| compound | system | functional | result |
|---|---|---|---|
| [MnCl2(H2O)4]⁰(aq) | octahedral, sextet | ωB97M-V/SMD//B3LYP-D4 with no outer waters | IAO charge on Mn 1.37 e; mean partial charge per chlorine ligand in the intrinsic atomic orbital basis -0.82 e; mean IAO partial charge on the H₂O ligands 0.07 e; highest IAO charge on any H atom 0.427 e; spin population ρs(Mn) 4.79 |
| [Mn(SO4)(H2O)5]⁰(aq) | octahedral, sextet, ligand bound by 1 sulfuryl O; ligand, in any protonation state: sulfate | ωB97M-V/SMD//B3LYP-D4 with no outer waters | IAO charge on Mn 1.46 e; total IAO charge on coordinated SO4 -1.70 e; mean IAO partial charge on the H₂O ligands 0.05 e; highest IAO charge on any H atom 0.434 e; spin population ρs(Mn) 4.80 |
| [Mn(OH)(H2O)5]2+ (solvent: water) | octahedral, quintet | ωB97M-V/SMD//B3LYP-D4 with no outer waters | IAO charge on Mn 1.71 e; hydroxide ligand IAO charge -0.42 e; mean IAO partial charge on the H₂O ligands 0.14 e; highest IAO charge on any H atom 0.454 e; spin population ρs(Mn) 3.88 |